DFT results

Compound, Symmetry, System, Method, Remark, Result
(100) Cu2NiMn surface, "I-4m2, no. 119", 5.4 Å film, PBEsol, doubtful, "near-Fermi-level density of states (DOS, window half-width ≈ 0.2 eV) 0.605 states/eV per atom; near-EF spin polarization -33.01 %"
ordered Hf0.5Ti0.5Rh3, "P4/mmm, no. 123", "neutral Ti_Hf, 32-atom cell", SOGGA11, -, "near-Fermi-level density of states (DOS, window half-width ≈ 0.4 eV) 0.929 states/eV per atom"
AlNb2Sb3, "P-4m2, no. 115", "neutral He_i, 24-atom cell", LDA, -, "near-Fermi-level density of states (DOS, window half-width ≈ 0.4 eV) 0.295 states/eV per atom"
(100) AlTi4 surface, "Imma, no. 74", 6.6 Å film, HSE06, -, calculated electronic band gap 0.0 eV
Nb5Se4, I4/m, "Ru substituting for Nb (7-fold site), 1 in 15", PET-OMat-S (machine-learned potential), -, substitutional energy 1.5 eV
Nb3Si5C8, P3m1, -, LDA, -, "near-Fermi-level density of states (DOS, window half-width ≈ 0.4 eV) 0.351 states/eV per atom"
(100) ordered PbS0.2Se0.8 surface, "I4/m, no. 87", 9.6 Å film, r2SCAN, -, E_vac − E_VBM 4.7 eV
LuYO4, -, "(010) film, about 7 Å thick (on the ordered crystal's own axes), with La for the outermost Lu", rev-vdW-DF2, -, E_vac − E_VBM 4.0 eV
AgAu7PtPd2, "Cm, no. 8", -, EAM (force field), -, V/N 16 Å³ per atom
VTa8, "I4/mmm, no. 139", "Hf_Ta (14-fold site), 1 in 24", SG4, -, "near-Fermi-level density of states (DOS, window half-width ≈ 0.4 eV) 1.411 states/eV per atom"
Au5Pt5Ba2, "Pmmm, no. 47", "Pd_Au (6-fold site), 1 in 10", PET-OMat-S (machine-learned potential), -, substitutional energy 0.1 eV
(110) Cu3Ag2F8 surface, "C2/m, no. 12", 15.3 Å film, HSE06, "doubtful: the cells may differ in a second way, such as a distortion that only some of them made, so their differences needn't come from the stated change", E_vac − E_VBM 7.9 eV